First-principles data

compound  symmetry  method  remark  ΔE relative to Fd-3m [meV atom⁻¹]
PbSnO3  R-3  N12  doubtful: it includes the strain energy of another functional's geometry  -144.7
fluorite-type SnO2  Fm-3m  r²SCAN  -  7.86
α-quartz SiO2  P3221  non-SCC DFTB (tight binding)  -  -28.78
HfS2  Pa-3  HSEsol  doubtful: it includes the strain energy of another functional's geometry  278.2